Q: What does r2SCAN on r2SCAN+rVV10 geometries give for a free-standing (-111) film of 6 cation layers cut from monoclinic (P21/c) Hf0.5Zr0.5O2 (Hf and Zr in alternate planes, bare, doped with 2 Sc for Hf and 1 O vacancy per 44 Å² cell, dopants in the second cation layer) (remark: the same calculation in r2SCAN+rVV10 missed its lab check; includes a move of the O vacancy to the surface)?
A: The ΔE_seg from the slab center, negative if favorable is -0.292 eV per Sc.